Computed values

Compound  Space group  Case  Method  Remark  Result
CoSi2  No. 225  vacancy-assisted Au migration, on the Si sublattice, in a pair with one Si vacancy  PBEsol on r²SCAN geometries  not checked against measurements; activation energies built on it missed their lab check  activation energy for migration in three dimensions 1.46 eV; highest saddle-point energy for solute jumps, relative to the most stable solute–vacancy pair 1.31 eV
rock-salt TiN  Fm-3m  F migration by the vacancy mechanism, path: the lowest for long-range travel, on N's site, paired with a vacancy of N  RPBE  not checked against measurements  activation energy for migration 2.38 eV
diffusion of the O vacancy along the Σ5 (210)[001] symmetric tilt grain boundary in rock-salt MgO  -  q = 0  DD-PBE0  not checked against measurements; not relaxed in its magnetic state  migration barrier along [001] 3.06 eV; migration barrier along [1-20] 3.38 eV; lowest activation energy for migration along the boundary minus that in the bulk -1.88 eV; migration barrier in the easiest direction minus the bulk's, plus the segregation energy -2.46 eV
aluminum vacancy at the aluminum-terminated (101) face of Al3Ta in the D022 structure  -  unreconstructed surface, lowest-energy termination  RPBE  the same calculation in r2SCAN missed its lab check on pure metals' adatoms; this ideal face wouldn't be stable in equilibrium  migration barrier along [010] 0.63 eV; diffusion activation energy Q = E_f + Em along [010], stoichiometric crystal at 300 °C 0.91 eV; Em⊥, migration barrier perpendicular to the [010] direction 0.92 eV; activation energy for diffusion perpendicular to [010] (formation + migration), stoichiometric crystal at 300 °C 1.20 eV
Sc adatom on Al/Sc-terminated C15 Al2Sc(110)  -  unreconstructed surface, lowest-energy termination  RPBE  the same calculation in r2SCAN missed its lab check on pure metals' adatoms; its lowest form is Sc on Al's site plus Al adatom; a lower path may exist; no saddle was resolved above the path's highest minimum; the saddle point is unconfirmed; uses lower magnetic states in which it wasn't relaxed; this ideal face wouldn't be stable in equilibrium  Em⊥, migration barrier perpendicular to the [-110] direction 2.10 eV; activation energy for diffusion perpendicular to [-110] (formation + migration), stoichiometric crystal at 300 °C 2.63 eV; hopping barrier across [-110] measured from the deepest metastable state on the hop path 1.66 eV
diffusion of the Cu self-interstitial along the coincidence interface of Al-terminated θ-CuAl2(001) with two sheets of graphene  -  matched at 3:20 surface cells, rotated by 15°, graphene strained by 3.5% and -0.4%  rev-vdW-DF2  the same calculation in r2SCAN missed its lab check; an idealized interface  migration barrier along [010] 0.40 eV; migration barrier along [-100] 0.40 eV; lowest activation energy for migration along the boundary minus that in the bulk -0.19 eV; migration barrier in the easiest direction minus the bulk's, plus the segregation energy -0.65 eV
aluminum adatom on the (311) face of fcc aluminum  -  ideal unreconstructed surface, larger cell, N_sites = 132  GGA-PBEsol  the same calculation in r2SCAN missed its lab check; a lower path may exist; no saddle was resolved above the path's highest minimum; the saddle point is unconfirmed  Em⊥, migration barrier perpendicular to the [0-11] direction 0.83 eV
the Al vacancy on Al-terminated L12 Al3Lu(110)  -  ideal cut, lowest-energy termination  r²SCAN  this method missed its lab check on pure metals' adatoms; a lower path may exist; this ideal face wouldn't be stable in equilibrium  Em⊥, migration barrier perpendicular to the [001] direction 1.54 eV; activation energy for diffusion perpendicular to [001] (formation + migration), stoichiometric crystal at 300 °C 1.86 eV
Ni vacancy on Al-terminated D513 Ni2Al3(10-10)  -  unreconstructed surface, lowest-energy termination  GGA-PBEsol  the same calculation in r2SCAN missed its lab check on pure metals' adatoms; its lowest form is Al vacancy plus Al on Ni's site; a lower path may exist  migration barrier along [010] 2.25 eV; diffusion activation energy Q = E_f + Em along [010], stoichiometric crystal at 300 °C 2.47 eV; saddle-point energy for hopping along [010], referenced to the unreconstructed defect 2.25 eV; Em⊥, migration barrier perpendicular to the [010] direction 2.43 eV; activation energy for diffusion perpendicular to [010] (formation + migration), stoichiometric crystal at 300 °C 2.65 eV; height of the saddle point above the unreconstructed defect for motion across [010] 2.43 eV
diffusion of the O self-interstitial in bulk corundum Al2O3  -  charge -2  HSE  not checked against measurements; no finite-size charge correction  diffusion barrier 0.51 eV
diffusion of the Al interstitial or interstitialcy along the Σ5 (310)[001] symmetric tilt grain boundary in diamond-cubic Si  -  q = +1  HSE  not checked against measurements; no finite-size charge correction; not relaxed in its magnetic state  migration barrier along [1-30] 0.95 eV; lowest activation energy for migration along the boundary minus that in the bulk -0.72 eV
the Si adatom on Hf/Si-terminated FeB-type HfSi(110)  -  ideal cut  RPBE  the same calculation in r2SCAN missed its lab check on pure metals' adatoms; another, rearranged cut of this plane is lower; this ideal face wouldn't be stable in equilibrium  migration barrier along [001] 1.24 eV; Em⊥, migration barrier perpendicular to the [001] direction 1.44 eV
Mo5Si3  I4/mcm  Mo on Si's site paired with one Si vacancy  r²SCAN  this method missed its lab check on diffusion in compounds; a lower path may exist  basal-plane migration energy 4.17 eV; sum of defect formation energy and basal-plane migration barrier, stoichiometric crystal at 300 °C 6.76 eV; Em (⊥ c) from the lowest metastable minimum on the path 3.55 eV
aluminum adatom on the aluminum-terminated (103) face of D0_22-type Al3Ti  -  unreconstructed surface, lowest-energy termination  GGA-PBEsol  the same calculation in r2SCAN missed its lab check on pure metals' adatoms; this ideal face wouldn't be stable in equilibrium  migration barrier along [010] 0.74 eV; Em⊥, migration barrier perpendicular to the [010] direction 0.97 eV
hcp Ru  -  vacancy-assisted diffusion of substitutional Cr on Ru sites, path: the lowest for long-range travel  RPBE  -  activation energy for migration 1.85 eV
diffusion of the interstitial H along the Σ3 (111)[1-10] symmetric tilt grain boundary in CsCl-type RuAl  -  -  r²SCAN  not checked against measurements  migration barrier along [1-10] 0.31 eV; migration barrier along [11-2] 0.31 eV; lowest activation energy for migration along the boundary minus that in the bulk 0.11 eV; migration barrier in the easiest direction minus the bulk's, plus the segregation energy 0.08 eV